| formula | space group | system | theory | harmonic frequency calculated in the 64-atom host supercell with one k-point [cm⁻¹] |
|---|---|---|---|---|
| diamond cubic Si | Fd-3m | B on Si's site next to Te on Si's site, charge +1, C3v symmetry, local vibrational mode: the only one, 2-fold degenerate | HSE06 at r2SCAN's lattice | 655 |